| formula | space group | method | remark | Al4BSb5–Al4BAs5 mixing energy (Imm2 endmembers as reference) [meV per atom] |
|---|---|---|---|---|
| Al4BSb3As2 | Cm | PBE+D4 | doubtful: it includes the strain energy of another functional's geometry | 0.838 |